DFT-r2SCAN predicts that tetragonal Nb₄TaC₄ in I4/m has a calculated density of 9.023 g/cc, an avg. NN distance rNN of 2.133 Å, a cell length a of 6.997 Å, a unit-cell parameter c of 4.515 Å and a mean distance d_avg of the 4 nearest atoms from the Ta site of 2.200 Å.